First-principles data

With r²SCAN ΔSCF on r²SCAN+rVV10 geometries, we obtain for an S atom (in ClHSSb; bonded to H and Sb; accepting an H bond from O) of the adsorbed product of the step O-SbCl2* + H2S → O-SbCl(SH)* + HCl (earlier: SbCl3 binds at O-H and loses Cl as HCl) on α-cristobalite SiO2(101) with 4.9 single silanols per nm² (coverage 0.61 per nm²) (remark: not checked against measurements; the product may have lower forms; less sure, as electrons probably drifted into a level that the hole pulls down) a S 2p3/2 core-level shift with respect to S bound to 2 H atoms in gaseous H<sub>2</sub>S of -1.62 eV and a final-state relaxation contribution to the S 2p3/2 chemical shift from sulfur bonded to 2 hydrogen atoms in the free H<sub>2</sub>S molecule of -2.01 eV.
Calculations on an S atom (in F3S, which has no bond to the surface; bonded to 3 F) of reacted SF6 (split into F3S (with no bond to the surface), 2 × F (on In) and F (on P)) on bare InP(110) (coverage 0.68 per nm²) with HSE06 ΔSCF on r²SCAN+rVV10 geometries (remark: not checked against measurements; other products may be lower; less sure, as electrons probably drifted into a level that the hole pulls down; a charge-transfer final state, so the main line may lie higher) yield a S 2p3/2 core-level shift with respect to S bound to 6 F atoms in gaseous SF<sub>6</sub> of -5.15 eV.